Simulation summary

PbGeSn2S3Se (space group Pm) / r2SCAN0 (remark: doubtful: it includes the strain energy of another functional's geometry) / mixing enthalpy with respect to Pm Pb₂Sn₂S₃Se and Pm Ge₂Sn₂S₃Se -11.46 meV per atom